Simulation summary

wurtzite AlN [P63mc], Tc on Al's site, charge -1, spin 5/2, about C3v symmetry, nucleus: Al with 4 N at 1.85 to 1.90 Å, 3.07 Å from the atom with the most spin, mean of 3 alike / r²SCAN on HSE06 geometries (remark: the isotropic part lacks core polarization) / a_iso(²⁷Al): 2.65 MHz / axial part b of the aluminum-27 hyperfine interaction (A∥ = A_iso + 2b): 0.43 MHz